According to MACE-MPA-0 (machine-learned potential), MgIn3 (#221) (in the unit cell of NaIn3) has a longitudinal speed of sound in a polycrystal of 2.360 km/s, a transverse speed of sound in a polycrystal of 0.955 km/s and an elastic Debye temperature of 108.4 K. At the PBEsol level, Ga3P2As (#156) (uniaxially strained by +2.25% along [0001]) shows a volume of 22 Å³ per atom. At the MACE-MPA-0 (machine-learned potential) level, CaSnSe2 (#166) shows a shear modulus (Hill average) of 25.27 GPa, a Young's modulus (Hill average) of 64.65 GPa, an elastic constant C11 of 80.12 GPa, an elastic constant C12 of 27.10 GPa, an elastic constant C13 of 37.15 GPa and an elastic constant C33 of 76.59 GPa. At the MACE-MPA-0 (machine-learned potential) level, Mn3SeTe2 (#164) shows a formation energy of -0.2 eV per atom. According to PBE, a sheet of NbSSe has a lowest optical phonon at the zone centre (negative if imaginary) of 152.2 cm⁻¹. According to PBEsol, AlBP2 (#115) has a density of 2.638 g/cm³, a mean distance to the nearest neighbour of 2.110 Å, a lattice constant a of 3.469 Å, a lattice constant c of 5.217 Å and a mean distance from the Al site to its 4 nearest neighbours of 2.313 Å. At the PBEsol level, MoCrO6 (#38) (+1.5% (001) biaxial strain, out-of-plane dimension fixed) shows a hole mass (harmonic mean over directions) of 1.569 m_e, an energy relative to the unstrained cell of 3.970 meV/atom and a mean in-plane stress, positive in tension of 3.442 GPa. According to SevenNet-l3i5 (machine-learned potential), CuNi3In2 (P-6m2) (-1% biaxial strain in the (0001) plane) has an energy relative to the unstrained cell of 2.333 meV/atom and a mean in-plane stress, positive in tension of -2.383 GPa. According to PBEsol, Ta2WMo2 (I4mm) (+1.5% biaxial strain in the (001) plane) has a density of states within about 0.2 eV of the Fermi level of 0.519 states/eV per atom, an energy relative to the unstrained cell of 9.994 meV/atom and a mean in-plane stress, positive in tension of 6.968 GPa. At the LDA level, GeSiS2Se2 (#1) (P1-ordered, unlike-pair fraction 58%) shows a formation energy of -0.4 eV per atom. At the r²SCAN level, Sc5GaN6 (P3m1) (on the lattice of In5GaN6) shows a mean distance to the nearest neighbour of 2.105 Å and a mean distance from the Sc site to its 4 nearest neighbours of 2.145 Å. According to LAK, GaInO3 (#146) has a calculated smallest direct gap of 2.680 eV. In experiments on GaInO3 (β-Ga2O3 type, C2/m), the band gap is 3.3 eV (approximate).